Relaxed structures from a DFT study of these cases:
- solid Lu(C15H26NSi)(C4H14NSi2)2 (C15H26NSi has SMILES Cc1c(C)c(C)[c-]([Si](C)(C)N2CCCC2)c1C, C4H14NSi2 has SMILES C[SiH](C)[N-][SiH](C)C); molecular crystal
- gaseous Lu(C15H26NSi)(C4H14NSi2)2 (C15H26NSi has SMILES Cc1c(C)c(C)[c-]([Si](C)(C)N2CCCC2)c1C, C4H14NSi2 has SMILES C[SiH](C)[N-][SiH](C)C)

They can include metastable forms, forms that only their symmetry keeps from distorting, and reference structures, such as a clean host or a free molecule. Many lattices were held, and may come from another functional.

The crystal (Lu(C15H26NSi)(C4H14NSi2)2), relaxed in rev-vdW-DF2 with the lattice free:
{"group": "P2_1/c", "cell": {"a": 9.962, "b": 18.969, "c": 18.574, "beta": 115.54}, "sites": [["C", "4e", 0.0149, 0.6037, 0.9599], ["C", "4e", 0.0622, 0.0211, 0.3633], ["C", "4e", 0.0869, 0.2202, 0.1524], ["C", "4e", 0.0923, 0.2181, 0.3724], ["C", "4e", 0.0927, 0.1441, 0.9531], ["C", "4e", 0.1463, 0.5958, 0.9411], ["C", "4e", 0.1545, 0.5145, 0.6873], ["C", "4e", 0.171, 0.5382, 0.8992], ["C", "4e", 0.1817, 0.6268, 0.45], ["C", "4e", 0.2031, 0.0123, 0.1233], ["C", "4e", 0.2589, 0.0229, 0.8502], ["C", "4e", 0.2787, 0.6375, 0.9738], ["C", "4e", 0.3037, 0.7012, 0.0258], ["C", "4e", 0.3101, 0.6635, 0.229], ["C", "4e", 0.3208, 0.5432, 0.9064], ["C", "4e", 0.3468, 0.094, 0.3164], ["C", "4e", 0.3612, 0.517, 0.6489], ["C", "4e", 0.367, 0.5793, 0.7025], ["C", "4e", 0.3775, 0.1719, 0.8559], ["C", "4e", 0.3857, 0.6057, 0.9527], ["C", "4e", 0.405, 0.0122, 0.63], ["C", "4e", 0.4578, 0.1325, 0.5211], ["C", "4e", 0.4775, 0.1862, 0.0984], ["H", "4e", 0.0101, 0.6567, 0.9829], ["H", "4e", 0.0222, 0.5659, 0.0067], ["H", "4e", 0.0403, 0.185, 0.3188], ["H", "4e", 0.0422, 0.623, 0.2898], ["H", "4e", 0.044, 0.0919, 0.9516], ["H", "4e", 0.0502, 0.506, 0.1448], ["H", "4e", 0.0523, 0.0385, 0.3047], ["H", "4e", 0.0575, 0.5494, 0.661], ["H", "4e", 0.065, 0.2374, 0.6081], ["H", "4e", 0.0669, 0.1776, 0.9941], ["H", "4e", 0.0671, 0.1949, 0.4196], ["H", "4e", 0.0919, 0.0943, 0.5922], ["H", "4e", 0.0952, 0.0681, 0.4023], ["H", "4e", 0.1127, 0.5803, 0.447], ["H", "4e", 0.1221, 0.0289, 0.2158], ["H", "4e", 0.1277, 0.5083, 0.564], ["H", "4e", 0.1452, 0.6911, 0.6818], ["H", "4e", 0.1501, 0.2436, 0.2119], ["H", "4e", 0.1577, 0.1804, 0.1423], ["H", "4e", 0.1698, 0.5157, 0.3193], ["H", "4e", 0.1962, 0.6576, 0.5031], ["H", "4e", 0.1977, 0.7233, 0.0206], ["H", "4e", 0.1998, 0.0702, 0.1187], ["H", "4e", 0.2138, 0.2159, 0.3931], ["H", "4e", 0.2146, 0.1379, 0.9796], ["H", "4e", 0.2197, 0.6837, 0.1739], ["H", "4e", 0.2283, 0.0974, 0.7173], ["H", "4e", 0.2367, 0.1106, 0.3102], ["H", "4e", 0.2666, 0.0301, 0.9109], ["H", "4e", 0.277, 0.6107, 0.2405], ["H", "4e", 0.292, 0.6074, 0.4587], ["H", "4e", 0.3087, 0.6253, 0.6656], ["H", "4e", 0.3464, 0.5109, 0.0698], ["H", "4e", 0.3566, 0.1093, 0.2615], ["H", "4e", 0.3617, 0.7434, 0.0098], ["H", "4e", 0.3646, 0.5004, 0.3563], ["H", "4e", 0.3658, 0.0667, 0.6275], ["H", "4e", 0.3689, 0.2227, 0.8251], ["H", "4e", 0.3702, 0.6886, 0.0895], ["H", "4e", 0.3714, 0.5179, 0.1704], ["H", "4e", 0.3756, 0.0912, 0.4894], ["H", "4e", 0.3774, 0.1833, 0.9141], ["H", "4e", 0.3825, 0.5326, 0.5977], ["H", "4e", 0.3829, 0.1886, 0.1144], ["H", "4e", 0.3873, 0.7035, 0.8001], ["H", "4e", 0.4105, 0.6573, 0.2187], ["H", "4e", 0.4307, 0.1241, 0.3661], ["H", "4e", 0.4335, 0.1512, 0.5705], ["H", "4e", 0.4369, 0.1772, 0.4799], ["H", "4e", 0.4455, 0.0226, 0.1837], ["H", "4e", 0.4471, 0.2159, 0.0428], ["H", "4e", 0.4802, 0.5961, 0.7431], ["H", "4e", 0.487, 0.149, 0.8685], ["H", "4e", 0.4936, 0.1304, 0.0868], ["Lu", "4e", 0.1811, 0.6449, 0.8143], ["N", "4e", 0.0491, 0.1434, 0.7787], ["N", "4e", 0.2014, 0.74, 0.3382], ["N", "4e", 0.2843, 0.5548, 0.7483], ["Si", "4e", 0.0247, 0.1884, 0.8526], ["Si", "4e", 0.0899, 0.679, 0.3541], ["Si", "4e", 0.2205, 0.1098, 0.7954], ["Si", "4e", 0.3487, 0.7214, 0.3179], ["Si", "4e", 0.3897, 0.5024, 0.838]]}

A free molecule (23 C, 54 H, 1 Lu, 3 N and 5 Si atoms), relaxed in rev-vdW-DF2:
86
pbc="F F F"
H -3.647 0.347 -2.374
H -3.806 -0.852 -1.084
H -3.822 -1.374 -2.779
H -2.223 -3.936 -2.243
H -2.838 -3.115 -0.797
H -1.291 -3.974 -0.726
H -1.305 1.339 -4.259
H -0.422 2.159 -2.965
H -2.141 1.812 -2.763
H 1.946 -3 -1.358
H 0.613 -4.048 -1.859
H 1.601 -3.232 -3.08
H 4.804 2.407 0.232
H 4.685 1.782 -1.423
H 3.259 3.584 -1.909
H 3.067 3.999 -0.198
H 3.724 -0.082 -0.168
H 2.965 1.024 0.999
H 1.163 2.675 0.061
H 1.026 2.708 -1.695
H -1.348 4.692 0.278
H -2.78 4.681 -0.779
H -1.271 3.906 -1.317
H -4 2.007 2.297
H -4.45 3.518 1.469
H -3.054 3.492 2.567
H -3.153 -0.363 1.945
H -4.112 -1.678 2.682
H -3.669 -1.753 0.961
H -2.323 -4.545 1.309
H -2.851 -4.496 3.01
H -1.143 -4.793 2.619
H 0.768 3.965 1.611
H 1.098 3.471 3.292
H -0.504 4.088 2.844
H -1.881 1.705 4.075
H -0.242 1.304 4.64
H -1.232 0.062 3.836
H 1.918 -0.694 3.485
H 3.124 -1.997 3.27
H 1.599 -2.322 4.129
H 1.391 -4.684 2.257
H 2.726 -4.213 1.183
H 1.097 -4.503 0.51
H 1.563 2.331 -3.897
H 2.224 1.005 -4.866
H 3.304 1.954 -3.82
H 3.569 -1.667 -1.829
H 4.443 -0.358 -2.664
H 3.456 -1.507 -3.592
H -3.372 1.78 -0.666
H -1.464 -2.096 3.881
H 0.978 0.843 1.911
H 1.871 -1.452 0.551
N -1.184 1.427 0.767
N -0.406 -1.809 1.462
C -3.354 -0.666 -2.072
C -1.922 -3.338 -1.363
C -1.2 1.408 -3.161
C 1.132 -3.107 -2.091
C 4.095 2.076 -0.54
C 3.059 3.163 -0.913
C 3.236 0.896 -0.064
C 1.694 2.434 -0.868
C -1.917 4.082 -0.442
C -3.596 2.907 1.806
C -3.311 -1.452 1.959
C -2.035 -4.219 2.321
C 0.338 3.468 2.493
C -0.973 1.129 3.832
C 2.045 -1.768 3.286
C 1.646 -4.086 1.366
C 2.296 1.514 -3.889
C 3.507 -0.939 -2.649
C -1.864 -0.844 -2.071
C -1.215 -2.084 -1.779
C -0.887 0.059 -2.573
C 0.155 -1.961 -2.107
C 0.388 -0.621 -2.592
N 1.99 0.965 -0.878
Si -2.494 2.461 0.338
Si -1.728 -2.359 2.416
Si -0.26 1.698 2.192
Si 1.213 -2.281 1.679
Si 2.032 0.22 -2.549
Lu -0.12 -0.283 -0.11
